Computed values

- hexagonal zirconium monophosphide (space group P6_3/mmc), DFT-r2SCAN optimised crystal structure: r²SCAN with spin–orbit coupling + Boltzmann transport with a constant mean free path (remark: not checked against measurements) transverse Lorentz-force magnetoresistance Δρ/ρ (mean over three axes, B × MFP = 100 T nm) 3.8 %, transverse Lorentz-force magnetoresistance Δρ/ρ (mean over three axes, B × MFP = 1000 T nm) 100 %, relative resistivity change from orbital motion in a longitudinal magnetic field, averaged over three axes at Bℓ = 100 T nm 1.7 %, relative resistivity change from orbital motion in a longitudinal magnetic field, averaged over three axes at Bℓ = 1000 T nm 29 %